First-principles data

B2GP-PLYP-D3(BJ)//ωB97X-D3(BJ) run on formation of the IrCl⁺/NH2⁻ ion pair in electron collisions with free IrCl(NH2) molecules (remark: not checked against measurements; a ground state's spin is unsure; spin-contaminated) finished: thermodynamic energy threshold E_thr at 0 K = 11.87 eV
r2SCAN+rVV10 run on perovskite BaTiO3 with 2 Ca for Ba in 8 formula units, one quasi-random cell, stress-free, space group P4mm, pseudocubic axes a ≤ b ≤ c (remark: not checked against measurements; the perovskite cell's tilts and polarity may come from its cation order) finished: mean bridging-anion bond angle between neighbouring octahedra = 172.3 degrees
ωB97M-V/SMD//B3LYP-D4 run on F⁻-promoted Si–O bond hydrolysis of the SiO2 cluster model Si(OH)3-OSi(OH)3 in water, 1 M etchant, 3 more waters treated explicitly, associative channel (remark: this method missed its lab check) finished: electronic energy of the pre-reaction complex with respect to the separated reactants = -84.4 kJ/mol, electronic energy ΔE of transition state 1 (hydrogen transfer and Si–O bond formation) referenced to the free reactants = -26.6 kJ/mol, electronic energy of the intermediate (IM, adduct) relative to the separated-reactant asymptote = -24.0 kJ/mol, electronic energy of TS2 (Si-O bond cleavage and H transfer) relative to the separated reactants = -22.0 kJ/mol, E_elec(PC) rel. to isolated reactants = -79.8 kJ/mol
rev-vdW-DF2 run on a single H adatom on bare β-Mo2N(001) (remark: the same calculation in r2SCAN+rVV10 missed its lab check on barriers) finished: hopping diffusion barrier E_hop along the lowest-barrier direction = 0.318 eV, adatom migration barrier for hopping in the second most favourable direction = 0.352 eV
B2GP-PLYP-D3(BJ)//ωB97X-D3(BJ) run on dissociation of an isolated ZnF2 molecule into ZnF and F⁻ upon capture of a free electron (remark: not checked against measurements) finished: thermodynamic energy threshold E_thr at 0 K = 1.73 eV
B2GP-PLYP-D3(BJ)//ωB97X-D3(BJ) run on the gas-phase ion-pair formation e⁻ + MoSCl → MoCl⁺ + S⁻ + e⁻ (remark: not checked against measurements) finished: thermodynamic energy threshold E_thr at 0 K = 10.53 eV
r2SCAN+rVV10 run on tetragonal (P42/nmc) Hf0.5Zr0.5O2 with Ce on 6.25% of the cation sites, clamped to the polar phase's (111) plane at -2% biaxial strain, in its own lowest orientation, one quasi-random Hf15Zr15Ce2O64 cell (remark: the tetragonal cell is distorted, and is tetragonal only on average) finished: effective coordination of O atoms = 3.2, mean O bond length = 2.138 Å
DFT-r2SCAN run on NiAl (Pm-3m), Sc on Ni's site at the antiphase boundary on (110), with a shift of 1/2[1-11], after sliding sideways from the ideal structure finished: nearest-neighbor distance of Sc on the site nearest the fault plane = 2.556 Å, scandium Bader net charge away from the fault (bulk-like site) = 1.27 e, nearest-neighbor distance of Sc far from the fault = 2.656 Å, relaxation volume at a bulk-like site far from the fault plane = 14.2 Å³